PBEsol predicts that a sheet of In4S5Br (distant dopant pair) (remark: doubtful) has an ionization energy of 4.6 eV.

PBEsol gives the (11-20) surface of LiVSe2 [R3m] (10.1 Å film) an ionization energy of 4.8 eV.